Calculated properties

| formula | space group | case | functional | remark | result |
|---|---|---|---|---|---|
| hexagonal HfZr (112̄0) surface | P6̄m2 | 8.0-Å-thick slab | PBE | doubtful | electronic DOS in a window of about ±0.2 eV centered on the Fermi energy 0.940 states/eV per atom |
| Ag | - | (10-10) film, about 7 Å thick, with Al for the outermost Ag | PBEsol | doubtful | electronic DOS in a window of about ±0.2 eV centered on the Fermi energy 0.328 states/eV per atom |
| α-manganese(II) sulfide (001) surface | Fm3̄m | 5.1-Å-thick slab | PBE | not the ground state | electronic DOS in a window of about ±0.2 eV centered on the Fermi energy 0.361 states/eV per atom; DOS spin polarization near EF -32.40 %; largest on-site spin moment 4.161 μ_B |
| trigonal PtSeTe (112̄0) surface | P3m1 | 7.9-Å-thick slab | PBE | - | electronic DOS in a window of about ±0.2 eV centered on the Fermi energy 0.670 states/eV per atom |
| VSe2 | P-3m1 | sheet, 3 layers | vdW-DF | - | electronic DOS in a window of about ±0.2 eV centered on the Fermi energy 0.561 states/eV per atom; DOS spin polarization near EF -6.33 %; largest on-site spin moment 0.601 μ_B |
| trigonal Ga₂H₂Sr (112̄0) surface | P3̄m1 | 6.7-Å-thick slab | MS2 | doubtful | electronic DOS in a window of about ±0.2 eV centered on the Fermi energy 0.483 states/eV per atom |
| C54-titanium disilicide (010) surface | - | 10.2-Å-thick slab | PBE | - | electronic DOS in a window of about ±0.2 eV centered on the Fermi energy 0.535 states/eV per atom |
| Ta2AsP | Imm2 | (100) surface, 10.1 Å film | PBEsol | - | electronic DOS in a window of about ±0.2 eV centered on the Fermi energy 0.454 states/eV per atom |
| TiMoN2 | P-6m2 | (11-20) surface, 8.5 Å film | PBEsol | - | electronic DOS in a window of about ±0.2 eV centered on the Fermi energy 0.523 states/eV per atom |
| CoGa | - | (110)-oriented slab, ca. 12 Å thick | r2SCAN | - | electronic DOS in a window of about ±0.2 eV centered on the Fermi energy 0.534 states/eV per atom |
| trigonal N₂TaW | P3m1 | - | r2SCAN | - | electronic DOS in a window of about ±0.2 eV centered on the Fermi energy 0.741 states/eV per atom; average Fermi velocity 2.751 10⁵ m/s |
| GaAl2 | C2/m | (001) surface, 9.4 Å film | PBE | - | electronic DOS in a window of about ±0.2 eV centered on the Fermi energy 0.443 states/eV per atom |
| rocksalt indium nitride (001) surface | Fm3̄m | 4.7-Å-thick slab | LDA | - | electronic DOS in a window of about ±0.2 eV centered on the Fermi energy 0.102 states/eV per atom |
| orthorhombic Sb₂Te₃ (antimony(III) telluride) | Immm | - | PBE | - | electronic DOS in a window of about ±0.2 eV centered on the Fermi energy 0.652 states/eV per atom |
| monoclinic Al₂CuNi (010) surface | Cm | 7.3-Å-thick slab | PBE | doubtful | electronic DOS in a window of about ±0.2 eV centered on the Fermi energy 0.414 states/eV per atom |
| CoNiGeSi | Pmc21 | (010) surface, 5.9 Å film | PBE | - | electronic DOS in a window of about ±0.2 eV centered on the Fermi energy 0.532 states/eV per atom |
| tetragonal NiW (110) surface | P4/mmm | 9.4-Å-thick slab | r2SCAN | - | electronic DOS in a window of about ±0.2 eV centered on the Fermi energy 0.817 states/eV per atom |
| L12 Co₃Ta (111) surface | - | 8.3-Å-thick slab | PBE | - | electronic DOS in a window of about ±0.2 eV centered on the Fermi energy 1.584 states/eV per atom |
| InP | P63/mmc | (10-10) surface, 13.4 Å film | PBE | - | electronic DOS in a window of about ±0.2 eV centered on the Fermi energy 0.473 states/eV per atom |
| tetragonal Au₂Ti (001) surface | I4/mmm | 16.9-Å-thick slab | PBEsol | - | electronic DOS in a window of about ±0.2 eV centered on the Fermi energy 0.975 states/eV per atom; DOS spin polarization near EF 8.79 %; largest on-site spin moment 0.289 μ_B |
| tetragonal MnNiZn₂ | P4/mmm | - | PBE | - | electronic DOS in a window of about ±0.2 eV centered on the Fermi energy 0.598 states/eV per atom; average Fermi velocity 4.163 10⁵ m/s; DOS spin polarization near EF -38.25 %; largest on-site spin moment 2.643 μ_B |
| CaF2-type nickel disilicide | - | - | PBE | - | electronic DOS in a window of about ±0.2 eV centered on the Fermi energy 0.304 states/eV per atom; average Fermi velocity 6.867 10⁵ m/s |
| alpha-trititanium pentoxide (001) surface | - | 14.9-Å-thick slab | PBE | - | electronic DOS in a window of about ±0.2 eV centered on the Fermi energy 0.504 states/eV per atom; largest on-site spin moment 0.010 μ_B |
| orthorhombic GeSi₃W₂ (010) surface | Amm2 | 6.9-Å-thick slab | optB86b-vdW | doubtful | electronic DOS in a window of about ±0.2 eV centered on the Fermi energy 0.653 states/eV per atom |